Calculated properties

| Compound | Space group | System | lab value | Method | Remark | Result |
|---|---|---|---|---|---|---|
| La3Al | Pm-3m | - | - | PET-MAD-S 1.6 (machine-learned potential) | - | volume 31.0 Å³/atom |
| In$_2$Rh$_3$Mg | No. 164 | - | - | rMS-RPBEl | doubtful: it includes the strain energy of another functional's geometry | formation energy -0.53 eV/atom |
| BaCdPt2Al | I-4m2 | on the lattice of BaCdPt2In | - | SevenNet-l3i5 (machine-learned potential) | - | lowest optical phonon at the zone centre (negative if imaginary) 28.02 cm⁻¹ |
| Pt$_3$La | No. 221 | in the unit cell of LaSn$_3$ | - | WC+SOC | - | density of states within about 0.2 eV of the Fermi level 1.098 states/eV per atom |
| CdBe4SSe4 | I-4m2 | - | - | r2SCAN | - | density 4.438 g/cm³; mean distance to the nearest neighbour 2.255 Å; lattice constant a 3.699 Å; lattice constant c 27.14 Å; mean distance from the Be site to its 4 nearest neighbours 2.226 Å |
| hcp Lu | - | under biaxial strain of +1% in the (11$\bar{2}$0) plane | unstrained Lu (hcp, P63/mmc): resistivity 58.2 μΩ cm (298 K) | PBEsol | - | resistivity at 300 K 39.5 μΩ cm |
| Al$_2$O$_3$ | No. 160 | - | Al2O3 (trigonal, R-3c): density 3.9 g/cm³ | r2SCAN | - | lattice constant a 3.002 Å; lattice constant c 17.32 Å; density 3.756 g/cm³; mean distance to the nearest neighbour 1.863 Å; shortest distance from Al to its first shell of neighbours 1.734 Å; longest distance from Al to its first shell of neighbours 1.984 Å |
| MoS3 | P63 | - | - | HSE06 | - | volume 21.1 Å³/atom |